Calculated properties

| Crystal | Space group | Functional | Static index of refraction (electronic only) | ε_inf | 589 nm refractive index | Direct absorption onset at α = 1 μm⁻¹ [eV] | Calculated blueshift of the absorption onset from the bandgap [eV] | Direct absorption onset at α = 10 μm⁻¹ [eV] |
|---|---|---|---|---|---|---|---|---|
| Ba2CrZrO6 | I4/mmm | r2SCAN+U shifted to the HSE06 gap | 2.23 | 4.98 | 2.36 | 2.42 | 0.63 | 3.34 |